Simulation summary

When a loss peak (mostly the O-H stretch of weakly hydrogen-bonded OH bonded to Si; the lower in wavenumber of 2 such) in the infrared difference spectrum (after less before, reacting groups only, field normal to the surface, 20 cm-1 line width) of the step O-HfBr3* + NH3 → O-HfBr2(NH2)* + HBr (earlier: HfBr4 binds at O-H and loses Br as HBr) on Q³ α-cristobalite SiO2(101) surface (4.9 SiOH nm⁻²) (1.6 nm² per periodic cell) is calculated with r²SCAN+rVV10 (remark: such values missed their lab check in r2SCAN+rVV10; the product may have lower forms), the ω_harm is 3627 cm⁻¹.